r2SCAN+rVV10 on rescaled rev-vdW-DF2 geometries predicts that a single Cu-for-Si substitution in the terminating Ni/Si plane of NiSi(010) (cell edges b₀ < a₀ < c₀) (remark: the same calculation in rev-vdW-DF2 missed its lab check on pure metals) has an E$_{f}$(Cu_Si) with respect to solid Cu and Si of 1.02 eV and a segregation energy E$_{seg}$ with respect to the same type of site at a depth of 5.0 Å (negative if this site is favoured) of -0.29 eV.
r2SCAN+rVV10 on rescaled rev-vdW-DF2 geometries gives one sulfur atom incorporated on the silicon sublattice of CoSi at 3.0 Å below the Co/Si-terminated (100) face (remark: the same calculation in rev-vdW-DF2 missed its lab check on pure metals; the slab may have a lower magnetic state; the clean slab may be magnetic) a formation energy of substitutional S on the Si site relative to H$_{2}$S(g) − H$_{2}$(g) and Si(s) of 2.03 eV.
RPBE on rescaled rev-vdW-DF2 geometries gives Zn in place of one Mo atom 0.7 Å below the Mo(111) surface (remark: the same calculation in rev-vdW-DF2 missed its lab check on pure metals) an E$_{f}$(Zn_Mo) with respect to solid Zn and Mo of -0.05 eV and a segregation energy E$_{seg}$ with respect to the same type of site at a depth of 5.2 Å (negative if this site is favoured) of -1.01 eV.
RPBE on rescaled rev-vdW-DF2 geometries predicts that W_Ta in Al$_{3}$Ta(110) (Al-terminated, site depth 4.0 Å) (remark: the same calculation in rev-vdW-DF2 missed its lab check on pure metals) has an E$_{f}$(W_Ta) with respect to solid W and Ta of 0.62 eV.